{"compound": "scandium sesquisulfide", "space_group": "R-3", "system": "neutral Sc self-interstitial, 30 atoms per supercell", "method": "DD-PBE0", "calculated widest gap near the Fermi level [eV]": 1.350, "calculated gap between filled and empty levels [eV]": 0.000, "measured": "undoped Sc2S3 (Fddd): band gap = 2.8 eV"}
{"compound": "ScInS3", "space_group": "Cmc21", "system": "nanosheet, number of layers: 1", "method": "DFT (LDA)", "cleavage energy [J/m²]": 0.2}
{"compound": "W3Cr2 (110)", "space_group": "P4/mmm", "system": "film 6.4 angstroms in thickness", "method": "DFT (PBEsol)", "density of states within about 0.2 eV of the Fermi level [states/eV per atom]": 0.986}
{"compound": "MgRuNi2C", "space_group": "P4/mmm", "system": "Ru-site Fe, sublattice concentration 1/6", "method": "DFT (PBEsol)", "spin polarisation near the Fermi level [%]": -2.99, "net spin moment of the cell [μB]": 0.100, "largest spin moment on one atom [μB]": 0.451}